Calculated properties

With rev-vdW-DF2//r2SCAN+rVV10, we obtain for the etch step F(g) → F (on the site's own Si), with none of the surface's bonds parted (the first reaction of F• near the Si-Si back bond of (*Si)3SiCl) on Si(111), with one Cl on each top Si atom (1.15 nm² cell) (remark: r2SCAN+rVV10 missed its lab check on barriers; another bond may react more easily; its electronic state is in doubt; semilocal DFT tends to lower or remove radicals' barriers; the etchant has already bound at the start; the saddle covers only part of the step; the saddle may be that of another motion) a reverse barrier of 0.31 eV.
Calculations on a H–Ga defect pair (H_i–Ga_Mg) in MgO (magnesium oxide) (charge -1, spin 1/2, about C3v symmetry, nucleus: Ga with 1 H at 1.61 Å, part of the defect and with the most spin) with DD-PBE0 on HSE06 geometries (remark: this charge is never the stable one; the isotropic part lacks core polarization) yield an A_iso(⁶⁹Ga) of 7788 MHz and a ⁶⁹Ga anisotropic hyperfine parameter b (A∥ = a + 2b) of 18.3 MHz.
With DFT (PBEsol), we obtain for zinc blende GaN with Mg on 25% of the cation sites and W on 8.33% of the cation sites (stress-free, one quasi-random Ga32Mg12W4N48 cell) (remark: the same calculation in HSE06 missed its lab check) a calculated band gap (counting any defect levels) of 1.1 eV.
With r2SCAN meta-GGA, we obtain for the Rh/TaN/Rh sandwich with fcc (111) metal and a 7-plane, N-terminated B1 TaN(111) interlayer (layers named in order from the bottom, domain matching 4:3:4 in surface cells, strain within 0.1%, close-packed rows offset in azimuth by 30° then 30° relative to the preceding layer, two leads crystallographically aligned) (remark: this method missed its lab check; an idealized interface; a layer is distorted or partly rebuilt; counted to the lower form of the bare face; it has moments that may be an artifact) a work of adhesion per unit area between the lower rhodium crystal and TaN of 1.96 J m⁻² and an adhesion energy per unit area at the upper Rh/TaN interface of 1.94 J m⁻².
With HISS, we obtain for interstitial N in wurtzite AlN (P63mc) (net spin 1 μB at charge +2 and 2 μB at charge +1) (remark: such barriers missed their lab check, and real ones can be far lower) a classical hole trapping barrier from configuration-coordinate potential energy curves, defect charge +1 before capture of 0.06 eV and a Marcus barrier for valence-band hole capture by the +1 charge state of 0.09 eV.
With HSE06 on r2SCAN geometries, we obtain for an O atom (bonded to 2 In, 1 Ga and 1 Zn; to 1 In, 1 Ga and 1 Zn without the defect; 2.88 Å from the defect) at interstitial H (charge -1; as a hydroxyl; nearest metals Zn at 2.5 Å, Zn at 2.6 Å, Zn at 2.6 Å, Ga at 2.7 Å and In at 2.7 Å) in amorphous In-Ga-Zn-O (In:Ga:Zn = 2:1:3) (remark: such values missed their lab check; a learned potential made the glass; it may ionize in a larger cell; metals trap two of the electrons, and in HSE06 such forms are almost never as stable as charge +1) a ¹⁷O NMR quadrupolar coupling parameter C_Q of -4.19 MHz.
Calculations on an O atom (bonded to 3 Ga; 3.08 Å from the defect) at an O vacancy (charge 0; the missing O was bonded to 3 Ga; nearest metals Ga at 1.5 Å, Ga at 1.5 Å, Ga at 2.4 Å, Ga at 2.9 Å and Ga at 3.3 Å) in a-GaZnO (Ga:Zn = 5:1) with HSE06 on r2SCAN geometries (remark: such values missed their lab check; a learned potential made the glass) yield a ¹⁷O NMR quadrupolar coupling parameter C_Q of 5.16 MHz.
With HSE06 on r2SCAN geometries, we obtain for orthorhombic Pmc2₁ MgZnO2 with Sn at 2.6×10²¹ cm⁻³ on 12.5% of Zn sites (neutral dopants arranged periodically in an ordered alloy, fixed undoped r2SCAN cell, without spin-orbit interaction) (remark: not checked against measurements; the host is distorted throughout the cell) a doped-to-undoped conduction band velocity ratio at the filling level for one electron per dopant, corrected for supercell band folding of 0.75, a Bloch character of the unfolded conduction band at the filling level for one electron per dopant atom of 74 %, a fraction of conduction-band weight on tin at the level one electron per dopant would fill to of 11 % and a projection of the pristine host conduction band onto the atom the dopant replaces, at the Fermi energy assuming one electron per dopant of 3.9 %.
With PBE0-D3(BJ) on r2SCAN+rVV10 geometries, we obtain for one CO2 molecule in amorphous SiO2 (OH/Si = 1/6, modeled as Si36O75H6) (at one cell's bottleneck, in a ring of 11 Si and 11 O atoms, centred 1.91 Å from the nearest atom of the undisturbed glass, closest contact O to H 2.18 Å) (remark: not checked against measurements; the glass is a bond-switching model) an activation energy of permeability (peak of the lowest-barrier path across the glass, gas-phase reference) of 1.08 eV and a migration barrier from the lowest-energy site to the highest saddle point on the most favorable path through the glass of 1.35 eV.
With r2SCAN meta-GGA, we obtain for a W substitutional on Si (W_Si) in Mo3Si (trimolybdenum silicide) (Pm-3n) a partial charge on tungsten from Bader analysis of -0.19 e, a local magnetic moment on W of 0 Bohr magnetons, a V_rel of 6.4 Å3 and a shortest tungsten-molybdenum distance of 2.77 Å.
Calculations on CCHN/CoSi2(110) with mixed Co/Si termination with optB88-vdW//rev-vdW-DF2 (remark: the same calculation in rev-vdW-DF2 missed its lab check) yield a ΔEf (vs. CH4(g), NH3(g), H2(g)) of 2.88 eV.
Calculations on the etch step *ZnF2 + *O + HF(g) + H2O(g) → *ZnF2-F + *O-H + H2O(g), where F is shared with Zn and Zn (HF splitting its H-F bond over ZnF2 and O, with H2O as the proton's relay) on fluorinated wurtzite ZnO(0001), with 5.6 bridging F per nm² (1.08 nm² supercell) with r2SCAN+rVV10 (remark: not checked against measurements; a higher saddle may lie on the way; the barrier may be largely the molecule's release from another site; the polar slab has an unscreened field) yield a barrier height measured from the adsorbed state of 1.19 eV and a transition-state energy relative to the separated reactants of -0.99 eV.